DFT results

Ga2AlP2Sb [Cm]
functional: SCAN
remark: doubtful: it includes the strain energy of another functional's geometry
formation enthalpy: -0.39 eV atom⁻¹

Rb2PdSe2(1 0 0) surface [Immm], t_film = 3.8 Å
functional: HSE
calculated smallest direct gap: 0.803 eV

PdSbF6 [Fm-3m]
functional: r²SCAN
electronic DOS in a window of about ±0.4 eV centered on the Fermi energy: 0.481 states/eV per atom

ordered Cd0.5Zn0.5S(1 1 0) surface [Pmn21], t_film = 13.7 Å
functional: rev-vdW-DF2
remark: doubtful: it includes the strain energy of another functional's geometry
surface formation energy: 0.48 J/m2